DFT results

Task: estimate the hybrid DFT (HSE06) result for Ba2PdO3 in Immm.
Answer: calculated band gap 1.71 eV

Task: estimate the WC result for In2AlAs3 in P3m1 (remark: doubtful: the gap is so narrow that the bands may be crossed or inverted).
Answer: calculated band gap 0.09 eV

Task: estimate the LDA (VWN) result for ScZr2Al in P4/mmm.
Answer: calculated band gap 0.00 eV

Q: What does hybrid DFT (HSE06) give for Ni5Pb in Cmmm (remark: doubtful: it relaxed to a cell whose proportions differ from the given one's by over 8%)?
A: The calculated band gap is 0.00 eV.

Task: estimate the DFT (r2SCAN) result for B2PAs in P-4m2.
Answer: calculated band gap 1.29 eV

Task: estimate the hybrid DFT (HSE06) result for Cd2ZnF6 in P-3m1.
Answer: calculated band gap 4.53 eV

Q: What does hybrid DFT (HSE06) give for ScIr2Ga4 in R-3m?
A: The calculated band gap is 0.00 eV.

Task: estimate the hybrid DFT (HSE06) result for PbLa2SnO6 in R3.
Answer: calculated band gap 3.80 eV

Task: estimate the r2SCAN+D3(BJ)-ATM result for V4InZnC2 in P-6m2.
Answer: calculated band gap 0.00 eV

Q: What does hybrid DFT (HSE06) give for SrAl2Te4 in I422 ((001) plane strained biaxially by -1.5%)?
A: The calculated band gap is 2.19 eV.

Task: estimate the DFT (PBEsol) result for NaBaSF in P4/nmm (+3.6% [001] uniaxial strain, lateral dimensions fixed).
Answer: calculated band gap 3.07 eV

Q: What does hybrid DFT (HSE06) give for NaK3TiS4 in P-43m?
A: The calculated band gap is 2.50 eV.

Q: What does SCAN+rVV10 give for LiS8 in P-1 (at 1.5 GPa)?
A: The calculated band gap is 0.00 eV.

Q: What does PBEsol0 give for ordered Mg0.25Zn0.75Se in P-4m2 (using the MgZn3S4 cell parameters)?
A: The calculated band gap is 3.83 eV.

Q: What does DFT (LDA) give for NbNiGe in I4/mmm?
A: The calculated band gap is 0.00 eV.

Q: What does DFT (r2SCAN) give for ramsdellite TiO2 ((100) plane strained biaxially by -1.2%)?
A: The calculated band gap is 2.99 eV.
In experiments on unstrained TiO2 (phase not stated), the band gap is 3.2 eV.

Q: What does hybrid DFT (HSE06) give for MgY2In in Fm-3m (using the MgSc2In cell parameters)?
A: The calculated band gap is 0.00 eV.

Q: What does PBE0 give for alpha-cristobalite GeO2 in P41212?
A: The calculated band gap is 6.20 eV.
In experiments on GeO2 (amorphous), the optical gap is 5.6 eV (absorption edge, fused glass).

Task: estimate the DFT (r2SCAN) result for WCo2Cu in I4/mmm.
Answer: calculated band gap 0.00 eV

Task: estimate the LDA (VWN) result for γ-InSe in R3m.
Answer: calculated band gap 0.25 eV
When it is measured, the band gap is 1.29 eV (γ).

Task: estimate the DFT (PBEsol) result for MgRh2AgB in P4/mmm.
Answer: calculated band gap 0.00 eV

Task: estimate the PBE0 result for NiPdAg2O4 in P2/m ((001) plane strained biaxially by +1%).
Answer: calculated band gap 2.36 eV

Task: estimate the HSEsol result for NiSnF6 in R-3 (pressure: 10 GPa).
Answer: calculated band gap 5.28 eV

Q: What does rVV10 give for MoO3-II (uniaxially strained by -0.75% along [001])?
A: The calculated band gap is 1.88 eV.
In the lab, unstrained MoO3 (α, orthorhombic, Pnma) shows an optical gap of 3.1 eV (powder, 298 K, approximate, UV-Vis diffuse reflectance).